Simulation summary

formula, theory, result
surface reaction cyclo[CH₂CH₂CH₂CH₂CH₂CH](ads) → cyclo[CH₂CH₂CH₂CH₂CHCH](ads) + H(ads) on Ru(101̄5), rev-vdW-DF2, "d_TS(C-H), breaking bond 1.50 Å; absolute value of the transition-state imaginary frequency, frozen slab 799 1/cm; q_Bader(ads) at the TS -0.22 e; ZPE correction to E_a,fwd -0.09 eV"
reaction CH₃CCHCCH* + O* → CH₂CCHCCH* + OH* on the Mo(321) surface, rev-vdW-DF2, "d_TS(C-H), breaking bond 1.61 Å; TS H···O distance (bond formation) 1.16 Å; absolute value of the transition-state imaginary frequency, frozen slab 1112 1/cm; q_Bader(ads) at the TS -2.62 e; ZPE correction to E_a,fwd -0.12 eV"
cyclo[CCH₂CH₂CHCCHCH₂CH]* + O* → cyclo[CCCH₂CH₂CCHCH₂CH]* + OH* on Ir(111), rev-vdW-DF2, "d_TS(C-H), breaking bond 1.33 Å; TS H···O distance (bond formation) 1.38 Å; absolute value of the transition-state imaginary frequency, frozen slab 1381 1/cm; q_Bader(ads) at the TS -1.06 e; ZPE correction to E_a,fwd -0.12 eV"
"loss of one H atom from adsorbed CCHCHCHCHC to the Rh(111) surface, leaving CCHCHCCHC* and H*", rev-vdW-DF2, "d_TS(C-H), breaking bond 1.54 Å; absolute value of the transition-state imaginary frequency, frozen slab 962 1/cm; q_Bader(ads) at the TS -0.66 e; ZPE correction to E_a,fwd -0.20 eV"